Calculated properties

A neutral Cl vacancy in RbScF2Cl2 (P4/mmm) (24-atom cell) was studied in r²SCAN, where its avg. 1NN radial relaxation around the defect (+ outward, − inward) equals -0.060 Å and its largest host-atom relaxation distance equals 0.096 Å.
Within PBEsol, C15 Ni2Yb (remark: doubtful) is found to have a density of states within about 0.4 eV of the Fermi energy of 4.864 states/eV per atom.